Simulation summary

- Ni<sub>2</sub>Ge (#194), substitutional Pt on the Ni site (PtNi) (14-fold site), 1 in 24: PBEsol substitution energy 0.09 eV
- C15 ScCo<sub>2</sub>, neutral Sc antisite on the Co site (ScCo), 24-atom cell: BEEF-vdW mean density of states in a window of roughly ±0.4 eV centred on E<sub>F</sub> 1.132 states/eV per atom, spin polarization ratio near the Fermi energy -39.53 %, net spin magnetisation per cell 11.32 Bohr magnetons, largest local magnetic moment (spin contribution) 1.124 Bohr magnetons
- Ga<sub>7</sub>AlTe<sub>2</sub>Se<sub>6</sub> (#156), substitutional I on the Se site (ISe) (site 5 of 6), 1 in 18: LDA theoretical E<sub>LUMO</sub> − E<sub>HOMO</sub> 0.000 eV
- K<sub>3</sub>F<sub>2</sub>Br (#71), (100) surface, 10.7 Å film: vdW-DF2 valence band maximum below the vacuum level 5.19 eV
- BaPd<sub>4</sub>Bi<sub>2</sub> (#136), neutral Bi vacancy defect (VBi), 28-atom cell, from the pure elements: r2SCAN defect formation energy 1.31 eV
- KNaPdSe<sub>2</sub> (#36), (110) surface, 7.1 Å film: PBEsol surface energy per unit area 0.79 J/m²
- Heusler ScPd<sub>2</sub>Sn (#225), substitutional W on the Sc site (WSc), 1 in 8: LDA mean density of states in a window of roughly ±0.4 eV centred on E<sub>F</sub> 0.470 states/eV per atom
- GaSeS (#1), neutral S vacancy defect (VS) (3-fold site), 36-atom cell, from the pure elements: PBEsol defect formation energy 2.23 eV